Calculated properties

HSE06 gives monoclinic ordered In0.5Ga0.25Al0.25P [Pm] (uniaxially strained by -3% along [010], zero transverse strain) a lowest zone-center optical phonon frequency (negative if imaginary) of 54.72 1/cm. PBEsol predicts that BaZn2GaSn [I4mm] has a lowest zone-center optical phonon frequency (negative if imaginary) of 36.56 1/cm, a ρab (phonon-limited, 300 K) of 23.39 micro-ohm cm, a c-axis electron-phonon resistivity at 300 K of 27.18 micro-ohm cm, a λep of 0.483 and an electron mean free path λ (300 K) of 7.879 nm.